1. Zr3HfGeO10 (R3m, No. 160): SevenNet-0 (machine-learned potential) volume 10.9 Å³/atom
2. Zr4N2O5 (I4cm), +2% biaxial strain in the (110) plane: MACE-MPA-0+D3(BJ) (machine-learned potential) energy relative to the unstrained cell 10.38 meV/atom, mean in-plane stress, positive in tension 6.706 GPa
3. C4H4N6S5 (P21/c): MS-B86bl theoretical smallest direct gap 1.323 eV
4. FeRh2Pt3 (P3m1): optPBE-vdW net moment 0.43 μB/atom
5. MoTiN2 (P-3m1, No. 164): SCAN density of states within about 0.2 eV of the Fermi level 0.323 states/eV per atom
6. BiLaKCsSe4 (P2/m, No. 10): r2SCAN volume 34.0 Å³/atom
7. Be3Mg2Se4Te (Imm2, No. 44): r2SCAN energy of formation -0.98 eV/atom
8. cubic PbBaO3 (Pm-3m, No. 221): MS2 density of states within about 0.2 eV of the Fermi level 0.158 states/eV per atom
9. Cu3AsS2Se2 (Fmm2): PBEsol theoretical band gap 0.00 eV
10. Pt3HgMgSi (R3m, No. 160): v2-sregTM density of states within about 0.2 eV of the Fermi level 0.192 states/eV per atom
11. MoMg3O6 (R3, No. 146): optB88-vdW theoretical smallest direct gap 2.481 eV
12. C14H6Br2O2 (P-1, No. 2), at p = 2 GPa: r2SCANh theoretical band gap 1.85 eV